Simulation summary

[PBE+U] nickel chromium oxide (Ni2Cr3O8) (Cmc21): volume = 10.7 Å³/atom
[HSE06] rubidium indium titanium chloride (RbIn2TiCl6) (R3): net moment = 0.10 μB/atom
[optB86b-vdW] hexagonal lanthanum oxysulphide (P-3m1), (0001) in-plane biaxial strain of +3%: theoretical smallest direct gap = 3.295 eV
[PBEsol] perovskite cadmium metatitanate (Pnma), +0.8% uniaxial strain parallel to [001]: mean electron mass = 0.81 m_e
[PBEsol] BaAs2O6 (C2/c), +1.5% [001] uniaxial strain, lateral dimensions fixed: energy relative to the unstrained cell = 1.264 meV/atom, uniaxial stress, positive in tension = 2.307 GPa
[vdW-DF-cx] Sc-Pd-Zn-In compound Sc2Pd4ZnIn (R-3m) (remark: doubtful: it includes the strain energy of another functional's geometry): energy of formation = -0.83 eV/atom
[r2SCAN] Mg-Sn compound Mg4Sn3 (Immm), shear strain of +1.8% between the [100] and [010] directions: density of states within about 0.2 eV of the Fermi level = 0.371 states/eV per atom, energy relative to the unstrained cell = 0.326 meV/atom, shear stress = 0.228 GPa
[PET-OMat-S (machine-learned potential)] FeCo8 (I4/mmm), -0.8% uniaxial strain along [100]: energy relative to the unstrained cell = 0.524 meV/atom, uniaxial stress, positive in tension = -1.941 GPa
[HLE17] Al5Ga3P6Sb2 (Cm): theoretical band gap = 0.89 eV
[r²SCAN+D3(BJ)-ATM] SrSb4O6Br2 (I4/mmm), (001) in-plane biaxial strain of -1.5%: energy relative to the unstrained cell = 5.033 meV/atom, mean in-plane stress, positive in tension = -3.028 GPa
[PBEsol] titanium nickel silicide (TiNiSi2) (Cmcm) (remark: without LO-TO splitting): top optical phonon = 522 cm-1
[SCAN+rVV10] Li2BaAsP (I4mm): energy of formation = -1.01 eV/atom
[PBEsol] lanthanum osmium germanide (LaOs2Ge2) (I4/mmm): bulk modulus = 146 GPa
[HSE06] NiB2SiO6 (R-3): net moment = 0.20 μB/atom
[HSE06] manganese zinc germanide (Mn6ZnGe) (P-6m2): density of states within about 0.2 eV of the Fermi level = 0.432 states/eV per atom, spin polarisation near the Fermi level = -33.29 %, largest spin moment on one atom = 4.380 μB
[r2SCAN] FePtPd2 (P3m1): density of states within about 0.2 eV of the Fermi level = 0.769 states/eV per atom, mean Fermi velocity = 4.327 10⁵ m/s, spin polarisation near the Fermi level = -26.01 %, largest spin moment on one atom = 3.167 μB